DFT results

Formula & System & Functional & Remark & Initial-state O 1s core-level shift (CLS) from the mean O binding energy in the defect-free film [eV] & O 1s BE shift (initial state only, same atom, defective minus pristine) [eV] \\
\hline
non-crystalline In–Ga–Zn oxide with [In]:[Ga]:[Zn] = 4:2:3 & O atom (bonded to 2 In and 2 Zn; 2.76 Å from the defect) at an O vacancy holding one H (charge +1; as H on metal; the missing O was bonded to 2 In and 1 Ga; nearest metals Ga at 1.7 Å, In at 2.2 Å, In at 2.3 Å, Zn at 2.7 Å and Zn at 3.5 Å) & DFT (r2SCAN) & not checked against measurements; a learned potential made the glass; without the cell's charged background, about 0.2 eV higher per unit of positive charge; with the core hole its sign may differ & 0.20 & 0.25 \\
amorphous In-Ga-Zn oxide (In:Ga:Zn = 2:1:1) & O atom (bonded to 3 In and 1 Zn; 2.75 Å from the defect) at interstitial H (charge -1; as H on metal; nearest metals Zn at 1.6 Å, Ga at 1.8 Å, In at 3.0 Å, In at 3.2 Å and Zn at 3.3 Å) & DFT (r2SCAN) & not checked against measurements; a learned potential made the glass; usually not the lowest form at this charge; without the cell's charged background, about 0.2 eV higher per unit of positive charge; with the core hole its sign may differ & -0.36 & -0.14 \\